Calculated properties

Compound, Space group, Functional, Transverse elastic wave velocity in the polycrystal [km s⁻¹], Elastic Debye temperature θ_D [K]
Li4 Nb1 S8 Ta1 V2, "Imm2, #44", MACE-MPA-0 (machine-learned potential), 3.094, 407.8